Calculated properties

## interstitial H near the Al2O3/Al0.25Ga0.75N(0001) interface, 4.6 Å into the amorphous Al2O3 from interface 2, the N face, (000-1), of Al0.25Ga0.75N against Al2O3, bonded to 1 O at charge +1, bonded to 1 Al at charge -1
hybrid DFT (HSE06) results
remark: one site in one model; this method missed its lab check
isotropic H-1 hyperfine coupling constant of the atom with the largest spin density, charge state 0: 1235.9 MHz

## interstitial H near the interface of SiO2 on relaxed Si0.75Ge0.25(001), 5.8 Å into the amorphous SiO2 from interface 2, bonded to 1 O at charge +1, bonded to 1 Si at charge -1
hybrid DFT (HSE06) results
remark: one site in one model; this method missed its lab check
isotropic H-1 hyperfine coupling constant of the atom with the largest spin density, charge state 0: 1468.7 MHz

## interstitial H defect in the near-interface region of an amorphous Al2O3/bixbyite In2O3(001) stack, 2.1 Å into the bixbyite In2O3 from interface 1, bonded to 1 O at charge +1, bonded to 1 In at charge -1
hybrid DFT (HSE06) results
remark: one site in one model; this method missed its lab check
isotropic H-1 hyperfine coupling constant of the atom with the largest spin density, charge state 0: 1195.7 MHz